With r²SCAN, we obtain for orthorhombic AlSrSi<sub>2</sub> (Pnma) a ρλ along the worst axis of 124 ×10⁻¹⁶ Ω m².

Calculations on monoclinic AlAu<sub>4</sub>Ge (C2/c) with r²SCAN yield a ρλ along the worst axis of 14.2 ×10⁻¹⁶ Ω m².

Calculations on orthorhombic RhSb<sub>2</sub> (rhodium diantimonide) (Pnnm) with r²SCAN yield a ρλ along the worst axis of 57.0 ×10⁻¹⁶ Ω m².

Calculations on hexagonal CuHf<sub>5</sub>Sb<sub>3</sub> (P6<sub>3</sub>/mcm) with r²SCAN yield a ρλ along the worst axis of 35.6 ×10⁻¹⁶ Ω m².

Calculations on Mn4ZnC2P (P-6m2) with r²SCAN yield a ρλ along the worst axis of 54.6 ×10⁻¹⁶ Ω m² and a charge-current spin polarization P<sub>j</sub> of 29 %.

Calculations on monoclinic Al<sub>3</sub>Sc<sub>4</sub>Y<sub>2</sub>N<sub>3</sub> (C2/c) with r²SCAN yield a ρλ along the worst axis of 152 ×10⁻¹⁶ Ω m².

With r²SCAN, we obtain for orthorhombic Ag<sub>2</sub>La<sub>2</sub>Si<sub>3</sub> (Cmcm) a ρλ along the worst axis of 110 ×10⁻¹⁶ Ω m².

Calculations on monoclinic Pd<sub>2</sub>Sr<sub>3</sub>Ba<sub>2</sub> (C2/m) with r²SCAN yield a ρλ along the worst axis of 54.3 ×10⁻¹⁶ Ω m².

Calculations on hexagonal FeLa<sub>6</sub>As<sub>2</sub> (P-62m) with r²SCAN+rVV10 yield a ρλ along the worst axis of 36.2 ×10⁻¹⁶ Ω m².

With r²SCAN, we obtain for tetragonal GaAuSc<sub>2</sub> (P4/mmm) a ρλ along the worst axis of 13.2 ×10⁻¹⁶ Ω m².

Calculations on monoclinic Ga<sub>7</sub>V<sub>6</sub> (Cm) with r²SCAN yield a ρλ along the worst axis of 70.5 ×10⁻¹⁶ Ω m² and a charge-current spin polarization P<sub>j</sub> of 36 %.

With r²SCAN, we obtain for Ca2FeGe2 (C2/m) a ρλ along the worst axis of 269 ×10⁻¹⁶ Ω m².

With r²SCAN, we obtain for hexagonal NiTiP (P-62m) a ρλ along the worst axis of 27.7 ×10⁻¹⁶ Ω m² and a charge-current spin polarization P<sub>j</sub> of 3 %.

Calculations on La2Pd4AuSn3 (P-4m2) with r²SCAN yield a ρλ along the worst axis of 26.0 ×10⁻¹⁶ Ω m².

With r²SCAN, we obtain for tetragonal Ag<sub>4</sub>YLa<sub>3</sub> (P4/mmm) a ρλ along the worst axis of 16.9 ×10⁻¹⁶ Ω m².

With r²SCAN, we obtain for orthorhombic Zn<sub>5</sub>Au<sub>5</sub>Y<sub>2</sub> (Pmmm) a ρλ along the worst axis of 19.5 ×10⁻¹⁶ Ω m².